Calculated properties

compound  space group  functional  calculated difference between the lowest direct gap and the fundamental band gap in mBJ [eV]
tetragonal Ag₂BaGeS₄  I4̄2m, #121  mBJ  0.13
cubic GaMgSc  F4̄3m, #216  mBJ  0.05
orthorhombic AlIn₃As₂P₂  Pmc2₁, #26  mBJ  0.00
rhombohedral Zn₃LuCsSe₅  R3m, #160  mBJ  0.16
tetragonal HfSiO₄  I4₁/amd, #141  mBJ  0.31
Th3Pt3Sb4  I-43d  mBJ  0.09
monoclinic Sr₂CmTaO₆  P2₁/c, #14  mBJ  0.00
monoclinic SnIn₂ZnN₄  Pm, #6  mBJ  0.00
BaTeSe  Ima2  mBJ  0.67
tetragonal SnTl₂Te₅  I4/mcm, #140  mBJ  0.02
Cs3AgSn4  Pmmn  mBJ  0.40
KLiSc2Se4  R-3m  mBJ  0.59
Na2C2  P42/mnm  mBJ  0.00
Ga6P7H3  R3  mBJ  0.42
orthorhombic Li₂SiS₃  Cmc2₁, #36  mBJ  0.10
tetragonal SnBaLi₂S₄  I4̄2m, #121  mBJ  0.00
PbF4  P62  mBJ  0.00
orthorhombic SnCaBa  Pnma, #62  mBJ  0.00